{"formula": "Co5 Ni1 Ru1", "sg": "R3m, no. 160", "xc": "PET-OMat-S (machine-learned potential)", "polycrystalline shear modulus in the Voigt-Reuss-Hill approximation [GPa]": 103.2, "VRH Young's modulus [GPa]": 261.2, "C11 [GPa]": 364.8, "C12 [GPa]": 128.2, "C13 [GPa]": 81.33, "C33 [GPa]": 361.8}
{"formula": "Ba2 Ge2 O1 Y2", "sg": "I4/mmm, no. 139", "xc": "PBEsol", "polycrystalline shear modulus in the Voigt-Reuss-Hill approximation [GPa]": 32.78, "VRH Young's modulus [GPa]": 80.08, "C11 [GPa]": 118.0, "C12 [GPa]": 40.73, "C13 [GPa]": 17.54, "C33 [GPa]": 67.82}